Simulation summary

| Formula | Space group | Functional | Result | measured |
|---|---|---|---|---|
| Zn2(NH2)F3 | P21/m | r²SCAN | ε_∞ 2.48 | - |
| wurtzite magnesium monosulfide | P63mc | r²SCAN | ε_∞ 3.76 | MgS (rock-salt, Fm-3m): electronic permittivity = 5.11 |
| potassium hexafluoroarsenate(V) | P312 | r²SCAN | ε_∞ 1.79 | - |
| ZnIBr2Cl | C2/c | r²SCAN | ε_∞ 3.93 | - |
| Bi2GeTe4 | P-3m1 | r²SCAN | ε_∞ 22.06 | - |
| TlIBrF | P21/m | r²SCAN | ε_∞ 4.45 | - |
| zavaritskite (bismuthyl fluoride) | P4/nmm | HSE | ε_∞ 4.31; wavenumber of the lowest optical phonon at the Γ point -54 cm^-1; wavenumber of the highest vibrational mode at the Brillouin zone center with TO–LO splitting 598 cm^-1 | - |
| Lu2AgCuTe4 | Cm | r²SCAN | ε_∞ 9.93 | - |